monoclinic Ca2P6O17 in P21 by r2SCAN → electron effective mass m* 0.58 m₀
rhombohedral Mg2ScSbO6 in R3 by r2SCAN → electron effective mass m* 0.55 m₀
orthorhombic RbGdMnO3 in Cmcm by r²SCAN+U → electron effective mass m* 0.55 m₀
monoclinic HfZrIr2As2 in Pm by r2SCAN → electron effective mass m* 0.08 m₀
CaCe2Br6 in C2/m by r²SCAN+rVV10 → electron effective mass m* 27.00 m₀
tetragonal SrSeO4 in I41/a by r2SCAN → electron effective mass m* 0.54 m₀
LaPtCl in R-3m by r²SCAN+rVV10 → electron effective mass m* 3.90 m₀
MgSiS3 in P21/m by r²SCAN+rVV10 → electron effective mass m* 0.48 m₀
SrHf(PO4)2 in C2/m by r2SCAN → electron effective mass m* 1.90 m₀
monoclinic C14S4F8 in P21/c by r²SCAN+rVV10 → electron effective mass m* 3.70 m₀
monoclinic Rb2U3TaO12 in C2/m by r²SCAN+U → electron effective mass m* 35.00 m₀
RbCoZnH6 in P312 by r2SCAN → electron effective mass m* 1.60 m₀
monoclinic Na4CoPd3O8 in C2/m by r²SCAN+U → electron effective mass m* 0.92 m₀
C24H34O2S2 in P-1 by r²SCAN+rVV10 → electron effective mass m* 8.70 m₀
trigonal K2TeO3 in P-3 by r2SCAN → electron effective mass m* 1.20 m₀
tetragonal K2NaOI in P4/mmm by r²SCAN+rVV10 → electron effective mass m* 0.37 m₀
triclinic C11H12N4 in P-1 by r²SCAN+rVV10 → electron effective mass m* 3.90 m₀
monoclinic Na2AgPdO4 in P2/m by r2SCAN → electron effective mass m* 4.60 m₀
Aurivillius-phase CaBi2Ta2O9 in Cmc21 by r2SCAN → electron effective mass m* 0.88 m₀
2H delafossite AuAlO2 by r2SCAN → electron effective mass m* 0.59 m₀
orthorhombic CaSnN2 in Pna21 by r2SCAN → electron effective mass m* 0.30 m₀
monoclinic RbUO3I in P21/m by r²SCAN+rVV10 → electron effective mass m* 21.00 m₀
tetragonal PbCuSF in P4/nmm by r2SCAN → electron effective mass m* 0.63 m₀
rhombohedral K3AgMgCl6 in R-3m by r²SCAN+rVV10 → electron effective mass m* 0.47 m₀